First-principles data

Task: estimate the RPBE result for grain boundary diffusion of Hf along the Σ5 (310)[001] symmetric tilt grain boundary in fcc Cu (remark: the same calculation in r2SCAN missed its lab check).
Answer: migration energy of the substitutional hafnium–copper vacancy complex along [001] 1.26 eV and migration energy of the substitutional hafnium–copper vacancy complex along [1-30] 1.32 eV